AlAuSi2V4 (P-6m2) by LDA -> volume 14.6 Å³ per atom